DFT results

hybrid DFT (HSE06) predicts that monoclinic Lu2Ge2O7 (C2/m) (remark: without LO-TO splitting) has a top zone-centre optical mode of 994 cm⁻¹.

PET-OMat-S (machine-learned potential) predicts that tetragonal hafnium aluminum carbide HfAlC2 (P4/mmm) (remark: without LO-TO splitting) has a top zone-centre optical mode of 688 cm⁻¹.

DFT (PBEsol) gives rhombohedral Ga2Al5As5Bi2 (R3m) (remark: without LO-TO splitting) a top zone-centre optical mode of 356 cm⁻¹.

DFT (r2SCAN) predicts that Zn2Mg2SeTe3 (R3m) (remark: without LO-TO splitting) has a top zone-centre optical mode of 292 cm⁻¹.

MACE-MPA-0 (machine-learned potential) predicts that tetragonal Nb-Fe compound Nb5Fe (P4/mmm) (+0.8% isotropic strain within the (001) plane) (remark: without LO-TO splitting) has a top zone-centre optical mode of 229 cm⁻¹.

DFT (PBEsol) predicts that rhombohedral lead cadmium sulfide PbCd5S6 (R3) (remark: without LO-TO splitting) has a top zone-centre optical mode of 307 cm⁻¹.

DFT (r2SCAN) gives orthorhombic ordered In0.75Al0.25P0.5As0.5 (Amm2) (remark: without LO-TO splitting) a top zone-centre optical mode of 361 cm⁻¹.

DFT (r2SCAN) predicts that triclinic W-Mo compound WMo2 (P-1) (+1.5% isotropic strain within the (010) plane) (remark: without LO-TO splitting) has a top zone-centre optical mode of 258 cm⁻¹.